RPBE ΔSCF on r2SCAN+rVV10 geometries run on bare Mo(110), surface Mo atom (bonded to H and 10 Mo; level with the adsorbate-free surface's top heavy atom) beside reacted W(NtBu)2(NMe2)2 (split into C10H24N3W (on Mo) and C2H6N (on Mo)), coverage 0.65 per nm² (remark: its lab check passed, but had no case like this; other products may be lower) finished: BE(Mo 3d5/2) relative to the Fermi edge with single-line experimental calibration = 227.69 eV, ΔBE(Mo 3d5/2) vs. the substrate peak = -0.21 eV